Q: What does HSE give for Fr3CsPt2H4 (space group Amm2) (-1.5% biaxial strain in the (100) plane)?
A: The min. optical phonon freq. at Γ (imag. as negative) is 19.50 cm⁻¹.

Q: What does GGA-PBEsol give for Na2CaGeCl6 (space group R3) (at 1 GPa)?
A: The min. optical phonon freq. at Γ (imag. as negative) is 75.89 cm⁻¹, the mean electronic dielectric constant ε∞ is 3.381, the mean long-wavelength refractive index is 1.839 and the birefringence Δn (ne − no) is 0.005.